Computed values

1. TiIn (space group Pnma): r2SCAN mean Bader charge (Ti) 0.87 e, mean Bader charge (In) -0.87 e
2. TlAl(CO₃)₂ (space group R3̄, rhombohedral): r2SCAN mean Bader charge (Tl) 0.86 e, mean Bader charge (Al) 2.62 e, mean Bader charge (C) 2.40 e, mean Bader charge (O) -1.38 e
3. Ni₃Ir (space group Pnma, orthorhombic): r2SCAN mean Bader charge (Ni) 0.15 e, mean Bader charge (Ir) -0.45 e
4. TlPaTeO6 (space group P-31c): r2SCAN mean Bader charge (Tl) 0.86 e, mean Bader charge (Pa) 3.00 e, mean Bader charge (Te) 3.41 e, mean Bader charge (O) -1.21 e
5. CeAm₂N₃ (space group Immm, orthorhombic): r2SCAN mean Bader charge (Ce) 1.86 e, mean Bader charge (Am) 1.59 e, mean Bader charge (N) -1.68 e
6. CoPd₃ (space group P4/mmm, tetragonal): r2SCAN mean Bader charge (Co) 0.49 e, mean Bader charge (Pd) -0.16 e
7. PbTa₃(PO₄)₆ (space group R3, rhombohedral): r2SCAN mean Bader charge (Pb) 1.96 e, mean Bader charge (Ta) 3.17 e, mean Bader charge (P) 3.91 e, mean Bader charge (O) -1.46 e
8. AgC3O2N4H3 (space group P-1): r2SCAN+rVV10 mean Bader charge (Ag) 0.67 e, mean Bader charge (C) 1.05 e, mean Bader charge (O) -1.24 e, mean Bader charge (N) -0.45 e, mean Bader charge (H) 0.16 e